Calculated properties

[r²SCAN] tetragonal ZnHfN₂ (zinc hafnium nitride) (space group I4₁/amd): B_0 = 190 GPa
[r²SCAN] orthorhombic La₃Ag₂N (lanthanum silver nitride) (space group Cmmm): B_0 = 69 GPa
[r²SCAN+rVV10] triclinic C₁₄H₁₈CuMo₄N₁₀O₁₃ (space group P1̄): B_0 = 32 GPa
[r²SCAN] tetragonal Ca₂Au₃InAl₄ intermetallic (space group P4̄m2): B_0 = 82 GPa
[r²SCAN] KHoBeF6 (space group P21/m): B_0 = 55 GPa
[r²SCAN] Bi2Ti3(PO4)6 (space group R3): B_0 = 60 GPa
[r²SCAN] tetragonal Cu₂AuGaS₄ (copper gold gallium sulfide) (space group I4̄2m): B_0 = 85 GPa
[r²SCAN] LaSiB (space group P-6m2): B_0 = 116 GPa
[r²SCAN] cubic NiAlSi (nickel aluminum silicide) (space group F4̄3m): B_0 = 154 GPa
[r²SCAN] MgTaSn (space group P4/nmm): B_0 = 92 GPa
[r²SCAN] tetragonal Sc₅RhZn₄ intermetallic (space group P4/mmm): B_0 = 91 GPa
[r²SCAN] TiNb2Sb (space group Ama2): B_0 = 161 GPa
[r²SCAN] tetragonal Zr₄N₅ (zirconium nitride) (space group I4/m): B_0 = 211 GPa
[r²SCAN] Pt2CuAl (space group P4/mmm): B_0 = 218 GPa
[r²SCAN] monoclinic La₂IrSn₃ intermetallic (space group Cm): B_0 = 71 GPa
[r²SCAN] Zr6IrGa2 (space group P-62m): B_0 = 116 GPa